Calculated properties

bare monoclinic HfO2(001), C atom (bonded to 3 H and Si; one of 3 alike) of intact adsorbed SiMe3Cl, coverage 0.95 per nm²; r2SCAN ΔSCF on r2SCAN+rVV10 geometries (remark: its lab check passed, but had no case like this; the surface is metastable, as it has a lower form; at best metastable, as a reacted form is lower; a bond of the surface opens); core-level C 1s binding energy (from the vacuum level of the adsorbate-free surface, calibrated to one measured line) 290.37 eV
Ir(111), with a quarter layer of O in fcc hollows (2×2), C atom (bonded to O and Co; one of 4 alike) of intact adsorbed dicobalt hexacarbonyl tert-butylacetylene, coverage 0.98 per nm²; RPBE ΔSCF on r2SCAN+rVV10 geometries (remark: its lab check passed, but had no case like this; at best metastable, as a reacted form is lower; a charge-transfer final state, so the main line may lie higher); core-level C 1s binding energy (from the Fermi level, calibrated to one measured line) 286.24 eV
hydroxylated (010) surface of β-Ga2O3 with OH densities of 5.8 nm⁻² (terminal) and 5.8 nm⁻² (bridging), C atom (in C2H6Al; bonded to 3 H and Al; C-Al 1.99 Å) of the adsorbed product of the step O-H* + AlMe3 → O-AlMe2* + CH4, coverage 0.73 per nm²; r2SCAN ΔSCF on r2SCAN+rVV10 geometries (remark: its lab check passed, but had no case like this; the product may have lower forms); core-level C 1s binding energy (from the vacuum level of the adsorbate-free surface, calibrated to one measured line) 287.91 eV
Ge(100)-(2×1), with one OH and one H on each dimer, and every OH on the same side of the row, C atom (in C11H24HfN3; bonded to 3 H and N; one of 6 alike) of reacted HfCp(NMe2)3 (turned into C11H24HfN3 (with H from the slab, on O)), coverage 0.78 per nm²; PBEsol ΔSCF on r2SCAN+rVV10 geometries (remark: its lab check passed, but had no case like this; other products may be lower); core-level C 1s binding energy (from the vacuum level of the adsorbate-free surface, calibrated to one measured line) 290.03 eV
Cu(111) (clean surface), C atom (bonded to 3 H and N; one of 6 alike) of intact adsorbed SiMe(NMe2)3, coverage 1.14 per nm²; RPBE ΔSCF on r2SCAN+rVV10 geometries (remark: its lab check passed, but had no case like this; the hole is probably overscreened in this small cell); core-level C 1s binding energy (from the Fermi level, calibrated to one measured line) 285.86 eV
Si(100)-(2×1) with one OH and one H coadsorbed on each dimer in a non-alternating arrangement along the row, C atom (in a molecule with no bond to the surface; bonded to H and 2 C; one of 5 alike) of intact adsorbed benzaldehyde, coverage 0.85 per nm²; PBEsol ΔSCF on r2SCAN+rVV10 geometries (remark: its lab check passed, but had no case like this; the surface is metastable, as it has a lower form; at best metastable, as a reacted form is lower; less sure, as electrons probably drifted into a level that the hole pulls down); core-level C 1s binding energy (from the vacuum level of the adsorbate-free surface, calibrated to one measured line) 290.03 eV
Al(111) (clean surface), C atom (in C8H13Pt; bonded to 3 H and C) of the adsorbed product of the step Pt(MeCp)Me3 → Pt(MeCp)Me2* + Me*, coverage 0.91 per nm²; RPBE ΔSCF on r2SCAN+rVV10 geometries (remark: its lab check passed, but had no case like this; the product may have lower forms; the hole is probably overscreened in this small cell; a charge-transfer final state, so the main line may lie higher); core-level C 1s binding energy (from the Fermi level, calibrated to one measured line) 285.64 eV
a-InGaZnO4 (6.9 OH/nm²), C atom (bonded to 2 H, N and C; C-N 1.45 Å, C-C 1.53 Å; one of 2 alike) of intact adsorbed SiH2(NEt2)2, coverage 0.43 per nm²; HSE06 ΔSCF on r2SCAN+rVV10 geometries (remark: its lab check passed, but had no case like this; one small patch, and a learned potential made the glass; the surface is metastable, as it has a lower form; at best metastable, as a reacted form is lower; a bond of the surface opens); core-level C 1s binding energy (from the vacuum level of the adsorbate-free surface, calibrated to one measured line) 290.26 eV
bare monoclinic ZrO2(-111), C atom (in C3H7O; bonded to H, O and 2 C) of reacted Ti(OiPr)4 (split into C9H21O3Ti (on O and Zr) and C3H7O (on Zr)), coverage 0.56 per nm²; PBEsol ΔSCF on r2SCAN+rVV10 geometries (remark: its lab check passed, but had no case like this; other products may be lower); core-level C 1s binding energy (from the vacuum level of the adsorbate-free surface, calibrated to one measured line) 291.13 eV
amorphous SiO2 with 2.1 OSiMe3 and 2.1 OH per nm², C atom (in C4H8O; bonded to H, O and C, and to C of the surface) of reacted butanal (turned into C5H11O (with CH3 from the slab, on Si)), coverage 0.69 per nm²; r2SCAN ΔSCF on r2SCAN+rVV10 geometries (remark: its lab check passed, but had no case like this; one small patch, and a learned potential made the glass; the surface is metastable, as it has a lower form; other products may be lower); core-level C 1s binding energy (from the vacuum level of the adsorbate-free surface, calibrated to one measured line) 291.20 eV
pristine surface of amorphous Al2O3, C atom (bonded to O and 2 C) of intact adsorbed acetylacetone (enol), coverage 0.90 per nm²; PBEsol ΔSCF on r2SCAN+rVV10 geometries (remark: one small patch, and a learned potential made the glass; at best metastable, as a reacted form is lower); core-level C 1s binding energy (from the vacuum level of the adsorbate-free surface, calibrated to one measured line) 292.20 eV
(3OH + H2O)/GaN(0001) with one adsorbate on each top-layer Ga, C atom (in C5H16NSi, which has no bond to the surface; bonded to 3 H and N; one of 2 alike) of reacted SiMe3(NMe2) (turned into C5H16NSi (with H from the slab, with no bond to the surface)), coverage 0.95 per nm²; HSE06 ΔSCF on r2SCAN+rVV10 geometries (remark: its lab check passed, but had no case like this; the slab has an unscreened polarization field; the surface is metastable, as it has a lower form; the slab's own field lowers the top's lines by roughly 0.2 eV against the substrate's; other products may be lower); core-level C 1s binding energy (from the vacuum level of the adsorbate-free surface, calibrated to one measured line) 291.73 eV